{"compound": "cubic TiPdPtGa", "space_group": "F4̄3m", "system": "fixed TiPdNiGa cell", "method": "HSE06", "wavenumber of the lowest-lying optical phonon at the Brillouin zone centre (negative if imaginary) [cm-1]": 71.37}
{"compound": "tetragonal Ba₂MgTe₂F₂", "space_group": "P4̄m2", "method": "r²SCAN", "remark": "doubtful", "orientationally averaged effective hole mass (harmonic average) [mₑ]": 0.886}
{"compound": "rhombohedral CoRh₃Se₈", "space_group": "R3̄m", "method": "rVV10", "formation energy from the elements [eV atom⁻¹]": -0.27}
{"compound": "rhombohedral ordered SrGa₀.₅Al₀.₅", "space_group": "R3m", "method": "r2SCAN+D3(BJ)", "electronic DOS in a window of about ±0.2 eV centered on the Fermi energy [states/eV per atom]": 0.412, "polycrystalline shear modulus in the Voigt-Reuss-Hill approximation [GPa]": 16.49, "E_Hill [GPa]": 41.05, "elastic stiffness constant C11 [GPa]": 77.58, "elastic stiffness constant C12 [GPa]": 11.44, "elastic stiffness constant C13 [GPa]": 7.50}
{"compound": "rhombohedral Zr₂AgAl₃", "space_group": "R3̄m", "method": "GAM", "formation energy from the elements [eV atom⁻¹]": -0.41}
{"compound": "tetragonal BeZnSe₂", "space_group": "P4̄m2", "method": "HSE06+BSE", "n_BSE(589 nm)": 2.712}
{"compound": "AuNiO2", "space_group": "P63/mmc", "system": "on the lattice of AuRhO2", "method": "r²SCAN", "remark": "without LO-TO splitting", "highest-frequency Γ mode without LO–TO splitting [cm-1]": 534}
{"compound": "hexagonal RbGaGe", "space_group": "P6₃/mmc", "system": "fixed KGaGe cell", "method": "rSCAN", "calculated minimum direct energy gap [eV]": 0.620}
{"compound": "tetragonal Sn₅SSe₃Te", "space_group": "I4mm", "method": "vdW-DF-cx", "formation energy from the elements [eV atom⁻¹]": -0.51}
{"compound": "cubic Cs₂AgAlCl₆", "space_group": "Fm3̄m", "method": "rev-vdW-DF2", "V/N [A^3/atom]": 26.8}
{"compound": "tetragonal LuSb₂O₄Cl", "space_group": "P4/mmm", "method": "r²SCAN", "formation energy from the elements [eV atom⁻¹]": -2.19}
{"compound": "LiH2I", "space_group": "Pmmn", "method": "PBEsol+D3(BJ)", "remark": "doubtful: it includes the strain energy of another functional's geometry", "formation energy from the elements [eV atom⁻¹]": -0.73}
{"compound": "CdAlGaSe3Te", "space_group": "P1", "system": "+3% biaxial strain in the (100) plane", "method": "r²SCAN", "strain-induced change in total energy [meV atom⁻¹]": 10.36, "mean in-plane stress (negative in compression) [GPa]": 1.923}
{"compound": "rhombohedral ZrInSeS", "space_group": "R3m", "method": "r²SCAN", "electronic DOS in a window of about ±0.2 eV centered on the Fermi energy [states/eV per atom]": 0.474, "Fermi-surface average of vF [10⁵ m/s]": 4.598}
{"compound": "hexagonal FeGaO₃", "space_group": "P6₃/mmc", "method": "optB86b-vdW", "remark": "not the ground state", "V/N [A^3/atom]": 10.6}
{"compound": "cubic VFe₃", "space_group": "Pm3̄m", "system": "under uniaxial strain of +1% in the [111] direction", "method": "r²SCAN", "remark": "doubtful", "electronic DOS in a window of about ±0.2 eV centered on the Fermi energy [states/eV per atom]": 0.782, "Fermi-surface average of vF [10⁵ m/s]": 2.463, "spin polarization P close to the Fermi level [%]": -92.39, "maximum site-projected spin moment [μB]": 2.396, "strain-induced change in total energy [meV atom⁻¹]": -3.462, "tension-positive uniaxial stress [GPa]": -4.968}
{"compound": "ReO3-type CaZrF₆", "system": "biaxial ε∥ = +2.4%, (001) plane", "method": "AM05", "strain-induced change in total energy [meV atom⁻¹]": 10.87, "mean in-plane stress (negative in compression) [GPa]": 3.502}
{"compound": "rhombohedral Sr₂OsGa", "space_group": "R3m", "method": "GAM", "V/N [A^3/atom]": 33.0}
{"compound": "trigonal Zr₂SSeTe₂", "space_group": "P3m1", "system": "under uniaxial strain of +1% in the [112̄0] direction", "method": "HSE06+D3(BJ)", "V/N [A^3/atom]": 25.5}
{"compound": "cubic IrAg₃", "space_group": "Pm3̄m", "method": "WC", "V/N [A^3/atom]": 16.0}
{"compound": "monoclinic Zn₅NiO₆", "space_group": "C2/m", "method": "M08-HX", "magnetic moment per atom [Bohr magnetons per atom]": 0.17}
{"compound": "orthorhombic Sr₃GeO", "space_group": "Imma", "method": "LDA", "formation energy from the elements [eV atom⁻¹]": -1.62}
{"compound": "trigonal Pb₂CdS₂Se", "space_group": "P3m1", "method": "N12", "formation energy from the elements [eV atom⁻¹]": -0.42}
{"compound": "triclinic Hg₂AsI₂", "space_group": "P1̄", "system": "under 4 GPa", "method": "r2SCAN+D3(BJ)", "first-shell I bond distance (max.) [Å]": 2.754, "volumetric strain [%]": -14.00}